Simulation summary

Compound  Space group  System  Functional  Strain energy [meV per atom]  Mean biaxial stress (tension positive) [GPa]
rhombohedral In₄PAs₂Sb  R3m, #160  biaxial ε_∥ = +3%, (0001) plane  DFT-LDA  17.24  3.078